DFT results

Compound & System & Method & Remark & Most stable charge state over the full E$_{F}$ range of the a-InGa$_{3}$Zn$_{2}$O$_{8}$ bandgap [e] \\
\hline
near-interface C_O in an a-Al$_{2}$O$_{3}$/a-InGa$_{3}$Zn$_{2}$O$_{8}$ stack & 5.9 Å into the a-InGa$_{3}$Zn$_{2}$O$_{8}$ from interface 1 & r²SCAN & one site in one model; shallow levels aren't counted; includes a wider rearrangement of the stack & 6 \\